Calculations on Cl$_{12}$Sc$_{2}$Sn$_{3}$ in Pm with r2SCAN+rVV10 yield a bulk modulus of 15 GPa.